DFT results

V2Pd3 (I4/mmm, no. 139); hybrid DFT (HSE06) (remark: doubtful: it includes the strain energy of another functional's geometry); energy of formation: -0.3 eV per atom
NbRhAu (I4mm, no. 107); hybrid DFT (HSE06) (remark: doubtful: it includes the strain energy of another functional's geometry); energy of formation: -0.4 eV per atom
Re2SSe2Te (P-1, no. 2), nanosheet, 1-layer; DFT (LDA) (remark: doubtful: it includes the strain energy of another functional's geometry); energy of formation: -0.4 eV per atom
BaCaBiBr (R-3m, no. 166); r²SCAN+rVV10; energy of formation: -1.7 eV per atom
LuScS2Br2 (Pmm2, no. 25), nanosheet, 1-layer; HSE06+D3(BJ) (remark: doubtful: it includes the strain energy of another functional's geometry); energy of formation: -2.2 eV per atom
V4Ni3 (P6/mmm, no. 191); r²SCAN+rVV10; energy of formation: -0.2 eV per atom
Cu2HgSiSeTe3 (Cm, no. 8); r²SCAN+SOC (remark: doubtful: it includes the strain energy of another functional's geometry); energy of formation: -0.2 eV per atom
WReS2Se2 (Cm, no. 8); rev-vdW-DF2; energy of formation: -0.5 eV per atom
BaSbAs (P3m1, no. 156); DFT (PBEsol); energy of formation: -0.7 eV per atom
Ti2Si3C5 (Cm, no. 8); optB88-vdW (remark: doubtful: it includes the strain energy of another functional's geometry); energy of formation: -0.2 eV per atom
Rh4Pt5 (I4/mmm, no. 139); hybrid DFT (HSE06); energy of formation: 0.0 eV per atom
Ti6W3CoNi2 (Cmmm, no. 65); DFT (PBEsol); energy of formation: -0.2 eV per atom
La2Pt2NiPd7 (C2/m, no. 12); DFT (PBEsol); energy of formation: -0.6 eV per atom
Mg4NiCu2 (R-3m, no. 166); SevenNet-l3i5 (machine-learned potential); energy of formation: -0.1 eV per atom
Zr5TiGa2C2 (Amm2, no. 38); SevenNet-l3i5 (machine-learned potential); energy of formation: -0.7 eV per atom
RbZnI3 (C2/m); r²SCAN+D3(BJ)+SOC (remark: doubtful: it includes the strain energy of another functional's geometry); energy of formation: -1.3 eV per atom